## W(110)/Pt-terminated PtCoO2(0001) (delafossite structure)
r2SCAN+rVV10 results
remark: this method failed its lab check
work of separation: 7.05 J m⁻²
work of adhesion (capped at twice the metal surface energy): 7.05 J m⁻²
contact angle (CA): 37 degrees

## CaPd gate electrode on amorphous Al2O3
r2SCAN with HSE06 band edges results
remark: a learned potential made the glass; doubtful
p-type Schottky barrier height: 5.038 eV

## CdCN2(01-12) [R-3m]/SrTiO3(100) [Pm-3m] heterointerface
r2SCAN+rVV10 with HSE06 band edges results
ΔEv (CdCN2 relative to SrTiO3): 1.16 eV
ΔEc (CdCN2 relative to SrTiO3): 1.42 eV

## AgNbO3/BaHf0.5Ti0.5O3 (substrate: KNbO3(001))
a dielectric-dependent hybrid with spin–orbit coupling results
ΔEv (AgNbO3 relative to BaHf0.5Ti0.5O3): 0.904 eV
computed band gap Eg of AgNbO3: 2.237 eV
computed band gap Eg of BaHf0.5Ti0.5O3: 4.250 eV

## RuAl(110)/BN(0001) (layered boron nitride structure)
r2SCAN+rVV10 results
remark: this method failed its lab check
work of separation: 0.56 J m⁻²
work of adhesion (capped at twice the metal surface energy): 0.56 J m⁻²
contact angle (CA): 142 degrees

## Pm-3m NdZn(110) on Pbcn CaB2O4(001)
r2SCAN+rVV10 with HSE06 band edges results
remark: this method failed a lab check: a barrier's change between two metals on one substrate; 4f levels left out
n-type Schottky barrier height: 2.14 eV
p-type Schottky barrier height: 5.08 eV

## CdS(100) [F-43m] on a NdN(100) [Fm-3m] substrate
r2SCAN+rVV10 results
work of separation: 1.06 J m⁻²
minimum distance across the interface d_min: 2.23 Å
interfacial dipole: 1.22 eV

## LuCl(OH)2 bilayer (space group No. 62)
r2SCAN+rVV10 results
work of separation: 0.787 J m⁻²
interlayer shear force constant per unit area: 50.2 GPa/nm
z_min(upper-layer nuclei) − z_max(lower-layer nuclei): 0.919 Å